According to rev-vdW-DF2, single-layer HfSe2 stacked on polar single-layer In2Te3 with the α-In2Se3 structure (2×2/√3×√3 interface, twist θ = 30°, polar sheet strained to commensurability, its P toward HfSe2, contact on its CN = 4 side) (remark: not checked against measurements; rough, as the gap is nearly or fully closed) has a valence band offset (HfSe2 VBM minus polar-layer VBM) of -0.489 eV, an Ev of HfSe2 (vacuum level below the polar layer set to zero) of -6.067 eV, an E_CBM(HfSe2) − E_CBM(polar layer) of -0.647 eV and a vacuum-aligned CBM of HfSe2 (vacuum reference below the polar layer) of -5.580 eV.

According to rev-vdW-DF2, a single ZrS2 sheet placed on a single polar sheet of CuGaP2Se6 (polar layer strained into a √3×√3 on 1×1 coincidence cell at 30° rotation, its side without copper facing ZrS2 and its dipole pointing the opposite way) (remark: not checked against measurements) has a valence band offset (ZrS2 VBM minus polar-layer VBM) of -0.637 eV, an Ev of ZrS2 (vacuum level below the polar layer set to zero) of -6.178 eV, an E_CBM(ZrS2) − E_CBM(polar layer) of -0.343 eV and a vacuum-aligned CBM of ZrS2 (vacuum reference below the polar layer) of -5.053 eV.

According to rev-vdW-DF2, monolayer GaSe on a polar monolayer of CuBiP2Se6 (√3×√3 on 1×1 cells, rotated by 30°, the polar layer strained to fit, the polar layer's dipole away from GaSe, which lies on its side without the Cu) (remark: not checked against measurements) has a valence band offset (GaSe VBM minus polar-layer VBM) of 0.142 eV, an Ev of GaSe (vacuum level below the polar layer set to zero) of -5.525 eV, an E_CBM(GaSe) − E_CBM(polar layer) of 0.720 eV and a vacuum-aligned CBM of GaSe (vacuum reference below the polar layer) of -3.718 eV.